Calculated properties

DFT (PBE) run on Co2GeSi in P21, (001) surface, 9.0 Å film finished: workfunction = 4.42 eV
HSE06@PBE run on Mg2GeSiN4 in P21 finished: calculated largest energy gap near the Fermi level = 4.856 eV, calculated E_gap (HOMO-LUMO) = 4.856 eV
DFT (PBEsol) run on InGaS3 in R32, rhombohedral finished: lattice parameter a = 6.367 Å, lattice parameter c = 17.06 Å
DFT-LDA run on (010)-oriented Ag3Zn surface in C2/m, monoclinic, 7.1 Å film finished: average DOS within approximately ±0.2 eV of the Fermi level = 0.335 states/eV per atom
DFT-LDA run on (001)-oriented CuAu2 surface in C2/c, monoclinic, 9.1 Å film finished: workfunction = 5.51 eV
r2SCAN meta-GGA run on MoSeTe in R3m, rhombohedral, freestanding sheet, 2 layers finished: calculated bandgap energy = 0.74 eV
SevenNet-l3i5 (machine-learned potential) run on ordered Hf0.25Ti0.25Zr0.5O2 in I-42m, tetragonal, neutral V_O (4-fold site), 24-atom cell, from the pure elements finished: ΔE_f = 5.54 eV
PET-OMAD-S (machine-learned potential) run on (110)-oriented V3GeN surface in Cmcm, orthorhombic, 11.5 Å film finished: specific surface energy = 2.34 J m⁻²
PET-OMat-S+D3(BJ) (machine-learned potential) run on BiSbS2Br2 in Pmn21, orthorhombic finished: G_Hill = 14.05 GPa, Young's modulus (Voigt–Reuss–Hill average) = 35.45 GPa, Γ-point frequency of the computational cell's topmost phonon branch = 316.0 1/cm, ΔE_mix vs. Pnma SbSBr and Pnma BiSBr = -1.984 meV per atom, Poisson's ratio (Hill) = 0.261
DFT (PBEsol) run on VNiSi in F-43m, cubic (remark: without LO-TO splitting) finished: highest phonon wavenumber at q = 0 (without LO–TO splitting) = 338 1/cm
HSE03 run on TiSiC2 in R3m, rhombohedral, neutral V_Ti, 28-atom cell (remark: doubtful) finished: calculated largest energy gap near the Fermi level = 0.486 eV
r2SCAN+rVV10 run on (11-20)-oriented PtAs surface in P63/mmc, hexagonal, 5.8 Å film finished: workfunction = 5.22 eV